Q: What does r2SCAN give for Ir5In3 (Cmmm)?
A: The resistivity times mean free path along worst axis is 21.4 ×10⁻¹⁶ Ω m².

Task: estimate the r2SCAN result for PtCu5Au2 (I4/mmm).
Answer: resistivity times mean free path along worst axis 11.2 ×10⁻¹⁶ Ω m²

Task: estimate the r2SCAN result for Ti2Co3In (P-3m1).
Answer: resistivity times mean free path along worst axis 27.6 ×10⁻¹⁶ Ω m² and spin polarisation of current 99 %

Q: What does r2SCAN give for Ho-123 (Ba2HoCu3O7)?
A: The resistivity times mean free path along worst axis is 313 ×10⁻¹⁶ Ω m².

Task: estimate the r2SCAN result for Ba2PdPt3As4 (P-4m2).
Answer: resistivity times mean free path along worst axis 66.5 ×10⁻¹⁶ Ω m²

Task: estimate the r2SCAN result for Ti6PdSn2 (P-62m).
Answer: resistivity times mean free path along worst axis 71.4 ×10⁻¹⁶ Ω m²

Task: estimate the r2SCAN result for Zr2CuGa3 (Cm).
Answer: resistivity times mean free path along worst axis 31.3 ×10⁻¹⁶ Ω m²

Task: estimate the r2SCAN result for V4WIr5 (P4/mmm).
Answer: resistivity times mean free path along worst axis 10.7 ×10⁻¹⁶ Ω m² and spin polarisation of current 3 %